compound  space group  system  theory  computed VBM–CBM gap [eV]
Hf3Zr2MnGaSb2  Amm2  spins ferromagnetic  HSE03  0.0